First-principles data

crystal  system  theory  remark  result
the aqueous cleavage of the Si-Si bond of SiF2-Si on an edge of a ten-atom cage cut from silicon and capped with H, as on a (100) face (a cluster model of silicon) by water (helped by H3PO4)  3 further explicit waters, etchant at 1 mol/L, associative path  ωB97M-V/SMD//B3LYP-D4  this method missed its lab check  reactant-complex free energy at 25 °C, referenced to the free reactants 20.8 kJ/mol; relative Gibbs free energy of TS1 (Si-O bond forming and 2 H transfers, 25 °C, separated reactants set to zero) 64.2 kJ/mol; ΔG(INT) vs. separated reactants (adduct, 25 °C) 36.7 kJ/mol; G(TS2) − G(separated reactants) for Si–Si breaking with 2 H transfers at 25 °C 78.7 kJ/mol; Gibbs free energy of the product complex relative to the separated reactants at 25 °C -69.7 kJ/mol
acetic acid-induced In–P scission in In(OH)2(H2O)-PH2 (a cluster mimicking InP) in aqueous medium  microsolvated by 3 extra waters, 1 mol/L etchant, metal binds the entering ligand first  ωB97M-V/SMD//B3LYP-D4  this method missed its lab check; includes the metal's uptake of water; the metal may hold too few waters  reactant-complex free energy at 25 °C, referenced to the free reactants -21.3 kJ/mol; first transition-state free energy referenced to the reactants at infinite separation (indium–oxygen bond formation, 25 °C) -7.2 kJ/mol; Gibbs energy change at 25 °C from the separated reactants to the first intermediate (bond uncleaved, metal bearing a new group other than water) -35.8 kJ/mol; Gibbs free energy of TS2 (In–O bond formation) relative to the separated reactants at 25 °C -35.5 kJ/mol; G_rel of intermediate 2 after coordination of a new non-water ligand to the metal and before bond cleavage (25 °C, reference: separated reactants) -44.3 kJ/mol; relative Gibbs energy of the third transition state (hydrogen transfer, 25 °C, separated reactants = 0) 53.8 kJ/mol
Ge–Ge bond-breaking reaction between water and GeH(GeH3)2-GeH3 (a cluster representing germanium) under aqueous conditions with NH3 as the assisting species  3 additional explicit water molecules, 1 M etchant, direct pathway without adduct formation  PBE0-D3(BJ)/SMD//B3LYP-D4  this method missed its lab check  reactant-complex free energy at 25 °C, referenced to the free reactants 24.3 kJ/mol; Gibbs energy with respect to the infinitely separated reactants of the intermediate with the bond cleaved and a new group attached to the centre at 25 °C 121.2 kJ/mol; TS2 free energy referenced to the free reactants (H-transfer step, T = 25 °C) 135.4 kJ/mol; Gibbs free energy of the product complex relative to the separated reactants at 25 °C 58.1 kJ/mol
B–O bond cleavage in B(OH)2-OSi(OH)3 (a borosilicate glass cluster model) by HF2⁻ in aqueous solution  explicit solvation by 6 further H2O, 1 mol dm⁻³ etchant, by an associative mechanism  PBE0-D3(BJ)/SMD//B3LYP-D4  this method missed its lab check  reactant-complex free energy at 25 °C, referenced to the free reactants -2.3 kJ/mol; first transition-state free energy referenced to the reactants at infinite separation (boron–fluorine bond formation, 25 °C) 32.6 kJ/mol; relative Gibbs energy of intermediate 1 (adduct, 25 °C, separated reactants = 0) 2.0 kJ/mol; Gibbs energy ΔG of the 2nd intermediate (addition complex) relative to the infinitely separated reactants at 25 °C 18.9 kJ/mol; ΔG(TS3, B–O cleavage) vs. separated reactants at 25 °C 30.7 kJ/mol; Gibbs free energy of the product complex relative to the separated reactants at 25 °C 8.6 kJ/mol
Sn-O bond cleavage of the Sn(OH)3-OGa(OH)2(H2O) cluster for an oxide of In, Ga, Zn or Sn such as IGZO or ITO, by HF in aqueous solution  microsolvated by 3 extra waters, 1 mol/L etchant, metal binds the entering ligand first  ωB97M-V/SMD//B3LYP-D4  this method missed its lab check; includes the metal's uptake of water; the metal may hold too few waters; forms with a further bridge, which can be much lower, were left out  reactant-complex free energy at 25 °C, referenced to the free reactants -73.2 kJ/mol; Gibbs free energy of the first transition state (Sn-F bond formation and H transfer) relative to the separated reactants at 25 °C -40.1 kJ/mol; intermediate free energy referenced to the free reactants (bond not yet broken, entering group other than water bonded to the metal, 25 °C) -102.5 kJ/mol; relative Gibbs energy of TS2 (Sn-O cleavage and H transfer, 25 °C, separated reactants = 0) -50.6 kJ/mol
wet-etch step in which aqueous HF2⁻ breaks the Ge-Si bond of the SiGe cluster model GeH2(SiH3)-SiH3  with 1 more explicit water and 1 M etchant, direct path bypassing any adduct  LC-ωPBE-D3(BJ)/SMD//B3LYP-D4  this method missed its lab check; with so few waters the separated reactants lie too high, so the etchant seems too reactive  reactant-complex free energy at 25 °C, referenced to the free reactants 34.5 kJ/mol; Gibbs energy of the transition state relative to the separated reactants (Si-F forms, Ge-F forms, Ge-Si breaks and H transfer, 25 °C) 169.6 kJ/mol; Gibbs free energy of the product complex relative to the separated reactants at 25 °C 34.7 kJ/mol
aqueous wet-etch step in which water breaks the Si-Cl bond of the post-halogen-etch silicon model cluster Si(SiH3)3-Cl  1 extra explicit H2O, pure water with no added etchant, direct, adduct-free  ωB97M-V/SMD//B3LYP-D4  this method missed its lab check  reactant-complex free energy at 25 °C, referenced to the free reactants 19.4 kJ/mol; Gibbs free energy of the product complex relative to the separated reactants at 25 °C 37.5 kJ/mol
aqueous cleavage of the Ge-O bond of Ge(GeH3)3-OGeH3 (a cluster model of germanium's native oxide) by HF with H3O⁺  associative route in 1 M pre-associated etchant with 3 extra explicit solvent waters  ωB97M-V/SMD//B3LYP-D4  this method missed its lab check; a structure keeps a stray imaginary mode  reactant-complex free energy at 25 °C, referenced to the free reactants 2.1 kJ/mol
wet-etch step in which aqueous F⁻ breaks the Si-H bond on silicon (modeled as the cluster Si(SiH3)3-H)  explicit solvation by 2 further H2O, 1 mol dm⁻³ etchant, by an associative mechanism  ωB97M-V/C-PCM//B3LYP-D4  this method missed its lab check  reactant-complex free energy at 25 °C, referenced to the free reactants 30.3 kJ/mol; first transition-state free energy referenced to the reactants at infinite separation (silicon–fluorine bond formation, 25 °C) 48.7 kJ/mol; ΔG(INT) vs. separated reactants (adduct, 25 °C) 38.2 kJ/mol; ΔG(separated reactants → TS2) for Si–H bond cleavage with transfer of H at 25 °C 109.5 kJ/mol; Gibbs free energy of the product complex relative to the separated reactants at 25 °C -9.0 kJ/mol
cleavage of the Si-C bond in SiF3-C2H5 by aqueous F⁻, a cluster model for as-deposited and plasma-treated low-k dielectrics  explicit solvation by 3 further H2O, 1 mol dm⁻³ etchant, by an associative mechanism  ωB97M-V/SMD//B3LYP-D4  this method missed its lab check  reactant-complex free energy at 25 °C, referenced to the free reactants 35.5 kJ/mol; Gibbs energy of the first transition state relative to the separated reactants (Si-F forms and Si-O forms, 25 °C) 87.0 kJ/mol; ΔG(INT) vs. separated reactants (adduct, 25 °C) 20.8 kJ/mol; ΔG(isolated reactants → transition state 2) for Si–C cleavage accompanied by H transfer at 25 °C 122.7 kJ/mol; Gibbs free energy of the product complex relative to the separated reactants at 25 °C -109.8 kJ/mol
the aqueous cleavage of the Si-C bond of Si(OH)3-CH3 (a cluster model of a low-k organosilicate) by HF2⁻  6 further explicit waters, etchant at 1 mol/L, associative path  ωB97M-V/C-PCM//B3LYP-D4  this method missed its lab check  reactant-complex free energy at 25 °C, referenced to the free reactants 11.4 kJ/mol; first transition-state free energy referenced to the reactants at infinite separation (silicon–fluorine bond formation, 25 °C) 76.0 kJ/mol; ΔG(INT) vs. separated reactants (adduct, 25 °C) 46.7 kJ/mol; ΔG(isolated reactants → transition state 2) for Si–C cleavage accompanied by H transfer at 25 °C 153.2 kJ/mol; Gibbs free energy of the product complex relative to the separated reactants at 25 °C -93.0 kJ/mol
aqueous cleavage of the Zn-O bond of Zn(OH)(H2O)2-OIn(OH)2(H2O) (a cluster model of an oxide of In, Ga, Zn or Sn, such as IGZO or ITO) by H2O2 (keeping its O-O bond)  microsolvated by 3 extra waters, 1 mol/L etchant, metal binds the entering ligand first  ωB97M-V/C-PCM//B3LYP-D4  this method missed its lab check; includes the metal's uptake of water; the metal may hold too few waters; forms with a further bridge, which can be much lower, were left out  reactant-complex free energy at 25 °C, referenced to the free reactants -26.1 kJ/mol; first transition-state free energy referenced to the reactants at infinite separation (zinc–oxygen bond formation, 25 °C) -15.4 kJ/mol; Gibbs energy change at 25 °C from the separated reactants to the first intermediate (bond uncleaved, metal bearing a new group other than water) -22.7 kJ/mol; TS2 free energy referenced to the free reactants (H-transfer step, T = 25 °C) -18.7 kJ/mol; G_rel of intermediate 2 after coordination of a new non-water ligand to the metal and before bond cleavage (25 °C, reference: separated reactants) -17.8 kJ/mol; ΔG(TS3, Zn–O cleavage) vs. separated reactants at 25 °C 6.3 kJ/mol